Simulation summary

Q: What does r2SCAN shifted to the HSE06 gap give for LiCdScF6 (P-31c)?
A: The refractive index extrapolated to infinite wavelength is 1.50, the clamped-ion dielectric permittivity ε(∞) is 2.25, the refractive index n (λ = 589 nm) is 1.51, the long-wavelength birefringence is 0.016, the birefringence (λ = 589 nm) is 0.016 and the Abbe number Vd is 78.

Q: What does r2SCAN meta-GGA give for Ti4ZnAlO2 (P-6m2)?
A: The average atomic basin volume of titanium from Bader analysis is 11.1 Å³, the average atomic basin volume of zinc from Bader analysis is 18.7 Å³, the average atomic basin volume of aluminum from Bader analysis is 19.1 Å³ and the average atomic basin volume of oxygen from Bader analysis is 10.1 Å³.

Q: What does r2SCAN+rVV10 give for C11H16O2 (P21)?
A: The CBM effective mass is 9.60 m_e.

Q: What does r2SCAN+rVV10 give for C8H12CuN4O6V2 (P21/c)?
A: The computed minimum direct energy gap is 1.94 eV.

Task: estimate the r2SCAN+U result for Cs2Fe2P3O8F7 (Aea2).
Answer: largest sphere-integrated spin magnetic moment 4.00 Bohr magnetons, splitting between spin-up and spin-down bands averaged over the top 1 eV of filled states 0.003 eV, average spin splitting in the lowest 1 eV of unoccupied states 0.002 eV and ΔE (lowest non-altermagnetic order minus lowest altermagnetic order) -0.1 meV per magnetic atom

Task: estimate the r2SCAN meta-GGA result for CaHgSn (P6_3/mmc).
Answer: D(EF) 0.17 per eV per atom

Q: What does r2SCAN meta-GGA give for Sr2AcBiO6 (P2_1/c)?
A: The distance to the convex hull is 10 meV atom⁻¹, the E_coh per atom is 5.20 eV atom⁻¹, the ρ_calc is 7.14 g/cm3 and the energy of formation including the spin-orbit interaction is -2.508 eV atom⁻¹.

Q: What does r2SCAN meta-GGA give for Mg2Pd3Cu3 (Pmmm)?
A: The bare intraband plasma frequency ħω_p is 5.56 eV, the smallest principal value of unscreened ħω_p is 5.35 eV, the plasmonic quality factor −ε1/ε2 at 633 nm is 0.52, the solar absorptance αs (opaque) is 32 %, the fraction of daylight transmitted by a 10-nm-thick film is 26 % and the hyperbolic bandwidth is 0.00 eV.

Task: estimate the r2SCAN meta-GGA result for K2Na3H5 (C2/m).
Answer: minimum sodium–hydrogen bond distance d_min 2.27 angstrom and minimum potassium–hydrogen bond distance d_min 2.75 angstrom

Q: What does r2SCAN meta-GGA give for CaHfNi4Si4 (P4/mmm)?
A: The R(450 nm) is 39 %, the R(550 nm) is 42 %, the R(633 nm) is 51 % and the R(650 nm) is 54 %.

Q: What does HSE06 hybrid DFT give for Rb2LiNd(BO3)2 (Pbcm) (remark: 4f levels left out)?
A: The computed bandgap energy is 6.0 eV.

Task: estimate the r2SCAN meta-GGA result for Cu2HgF4 (C2/c).
Answer: ΔEf -1.5 eV atom⁻¹